Computed values

PET-OMAD-S (machine-learned potential) gives Ga$_{4}$P$_{2}$BiSb [No. 115] a bulk modulus K of 58 GPa.